Simulation summary

NTi; DFT (LDA); average DOS within approximately ±0.4 eV of the Fermi level 0.395 states/eV per atom; Hill shear modulus 217.4 GPa; VRH Young's modulus 532.2 GPa; single-crystal elastic constant C11 712.0 GPa; single-crystal elastic constant C12 125.8 GPa; single-crystal elastic constant C44 177.7 GPa; vs experiment: shear modulus = 192 GPa (cubic), Young's modulus = 440 GPa, C11 = 625 GPa (cubic), C12 = 165 GPa (cubic), C44 = 170 GPa (cubic)
orthorhombic C$_2$HfTi (Pmmn, no. 59), (010) surface plane, 9.1 Å film; PET-OMAD-S (machine-learned potential); E$_{surf}$ 1.89 J/m2
tetragonal Co$_2$FePd (P4mm, no. 99), (110) surface plane, 3.7 Å film; DFT-PBE; average DOS within approximately ±0.2 eV of the Fermi level 1.005 states/eV per atom; spin polarization ratio near the Fermi energy -61.75 %; largest on-site spin moment 2.962 μB
kyanite (Al$_2$O$_5$Si) (P-1, no. 2), substitutional Cd on the Al site (site 3 of 4), 1 in 8; DFT-r2SCAN; substitutional energy 8.17 eV
PbSeO3 (P21/m), sheet, 1 layer; rVV10; calculated bandgap 3.52 eV; vs experiment: bulk PbSeO3 (P21/m): band gap = 3.17 eV
ReRu (P-3m1); DFT (LDA); average DOS within approximately ±0.2 eV of the Fermi level 0.787 states/eV per atom; avg. Fermi velocity v$_F$ 5.519 10⁵ m/s
tetragonal AlInP$_2$ (P-4m2, no. 115), (100) surface plane, 10.0 Å film; DFT-r2SCAN; E$_{surf}$ 0.86 J/m2
Ta2Si, (101) film, about 10 Å thick; DFT-r2SCAN; average DOS within approximately ±0.2 eV of the Fermi level 0.739 states/eV per atom
beta-Ge3N4 (P63/m), neutral Ge vacancy, 28-atom cell; DFT-PBEsol; calculated largest gap near E$_F$ 1.062 eV; calculated HOMO-LUMO energy gap ΔE$_{HL}$ 0.000 eV
tetragonal AsGe (P4/mmm, no. 123); MACE-MPA-0 (machine-learned potential); atomic volume 20.0 Å^3/atom
orthorhombic IrPt (Pmmn, no. 59), (010) surface plane, 5.8 Å film; DFT-PBE; WF 5.53 eV
rhombohedral MgS$_3$Zn$_2$ (R3m, no. 160), neutral vacant S site (next to 1 Mg and 3 Zn), 24-atom cell; PBE0@PBE; calculated largest gap near E$_F$ 2.652 eV; calculated HOMO-LUMO energy gap ΔE$_{HL}$ 2.652 eV
monoclinic Pb$_4$Se$_5$Sn (C2/m, no. 12), neutral antisite Sn on the Se sublattice (site 2 of 3), 30-atom cell, from the pure elements; DFT-PBEsol; defect formation energy 2.52 eV
Tl4SeS3 (Fmm2); PET-OMat-S (machine-learned potential); atomic volume 28.5 Å^3/atom
trigonal GeSSe (P-3m1, no. 164), substitutional Hf on the Ge site (next to 6 S), 1 in 8; r2SCAN+D3(BJ); unit-cell edge length a 3.534 Å; lattice constant c 12.05 Å; ⟨d⟩ from the doped site to its 6 NNs 2.534 Å; per-atom volume change ΔV/V$_0$ 2.001 %
orthorhombic BaO$_6$SrTi$_2$ (Imm2, no. 44); DFT-PBEsol; atomic volume 12.3 Å^3/atom
rutile O$_2$Ti, (110) surface plane, 13.0 Å film; DFT-r2SCAN; E$_{surf}$ 0.61 J/m2; vs experiment: O2Ti (rutile, P42/mnm): mean surface energy = 2.2 J/m² (anhydrous surface)
cubic K2CrF6 (Fm-3m); revPBE; net magnetic moment μ 0.22 μ_B/atom
rhombohedral As$_2$In$_5$NP$_2$ (R3m, no. 160), (11-20) surface plane, 6.2 Å film; PET-OMat-S (machine-learned potential); E$_{surf}$ 0.47 J/m2
low cristobalite (O$_2$Si), (001) surface plane, 8.8 Å film; HSE06@PBE; E$_{vac}$ − E$_{CBM}$ 3.92 eV; vs experiment: O2Si (amorphous): electron affinity = 0.9 eV (300 K, approximate)
hexagonal Ag$_3$Au$_3$Sn$_2$ (P-6m2, no. 187), substitutional Bi on the Sn site (site 2 of 2), 1 in 6; DFT (LDA); average DOS within approximately ±0.4 eV of the Fermi level 0.278 states/eV per atom
VTaO4 (Cmmm), (010) surface, 6.7 Å film; MACE-MPA-0 (machine-learned potential); E$_{surf}$ 0.45 J/m2
rhombohedral C$_2$HfSi (R3m, no. 160); DFT-HSE06; calculated largest gap near E$_F$ 2.044 eV; calculated HOMO-LUMO energy gap ΔE$_{HL}$ 2.044 eV
monoclinic WReS2Te2 (Pm); DFT (LDA); calculated bandgap 0.00 eV
CdSnPBi (R3m), In substituting for Sn, 1 in 7; DFT-PBE; average DOS within approximately ±0.4 eV of the Fermi level 0.155 states/eV per atom
rhombohedral PTe$_2$Ti$_2$ (R-3m, no. 166), freestanding sheet, 2 layers; DFT (LDA); WF 5.18 eV
Ru, (001)-oriented film, about 9 Å thick, with Pt for the outermost Ru; DFT-PBE; WF 5.34 eV
α-Sn; DFT-PBE; compression modulus 36 GPa; vs experiment: bulk modulus = 42.6 GPa (α (diamond cubic))
B20 NiSi, substitutional Al on the Ni site, 25% Al; DFT (LDA); average DOS within approximately ±0.4 eV of the Fermi level 0.379 states/eV per atom
rhombohedral AlInN$_2$ (R-3m, no. 166), (10-10) surface plane, 5.4 Å film; DFT-PBE; E$_{surf}$ 1.59 J/m2
rhombohedral AlO$_3$Sc (R3c, no. 161), (11-20) surface plane, 7.6 Å film; DFT (LDA); valence band maximum below the vacuum level 6.95 eV
orthorhombic NbO$_4$Ta (Pmmm, no. 47); DFT-r2SCAN; average DOS within approximately ±0.4 eV of the Fermi level 0.375 states/eV per atom